formula & symmetry & method & result \\
\hline
La2Mg4NiPt & Amm2 & r²SCAN & elastic modulus c11 79.3 GPa; elastic modulus c12 57.0 GPa; elastic modulus c13 31.5 GPa; elastic modulus c22 75.0 GPa; elastic modulus c23 47.1 GPa; elastic modulus c33 105 GPa \\
ordered Ba1.5Sr0.5Pd & C2/m & r2SCAN+rVV10 & Bader partial charge averaged over Ba sites 0.85 e; Bader partial charge averaged over Sr sites 0.87 e; Bader partial charge averaged over Pd sites -1.71 e \\